Simulation summary

r²SCAN predicts that tetragonal tungsten(VI) oxide (#129) has a density of 6.89 g/cm³ and an energy above competing phases of 10 meV/atom. As measured, WO3 (monoclinic, P21/c) has a density of 7.2 g/cm³.
r²SCAN predicts that Ir1 Ni1 Zr1 (#74) has a density of 12.43 g/cm³, an energy above competing phases of 42 meV/atom, a cohesive energy of 6.49 eV/atom and a states at Fermi level of 1.05 per eV per atom.
r2SCAN+rVV10 predicts that In2 Se5 Y2 (#164) has a density of 5.49 g/cm³, an energy above competing phases of 128 meV/atom, a cohesive energy of 4.44 eV/atom and a states at Fermi level of 0.24 per eV per atom.
r2SCAN+rVV10 gives As4 Be1 Mg1 Pb2 (#82) a density of 6.01 g/cm³, an energy above competing phases of 144 meV/atom and a cohesive energy of 3.17 eV/atom.
r²SCAN predicts that ordered Hf1.5Zr0.5N (#12) has a density of 11.54 g/cm³, an energy above competing phases of 10 meV/atom, a cohesive energy of 7.13 eV/atom and a states at Fermi level of 0.74 per eV per atom.
r2SCAN+rVV10 predicts that wulfenite (PbMoO4) (I41/a) has a density of 6.92 g/cm³, an energy above competing phases of -95 meV/atom and a cohesive energy of 5.42 eV/atom. In the lab, it shows a density of 6.9 g/cm³ (wulfenite, 298 K).
r2SCAN+rVV10 gives CuMg2InS4 (Pmn21) a density of 3.39 g/cm³, an energy above competing phases of 44 meV/atom and a cohesive energy of 3.96 eV/atom.
r2SCAN+rVV10 predicts that Ir5 Ta1 (#65) has a density of 21.75 g/cm³, an energy above competing phases of 42 meV/atom, a cohesive energy of 8.18 eV/atom and a states at Fermi level of 0.54 per eV per atom.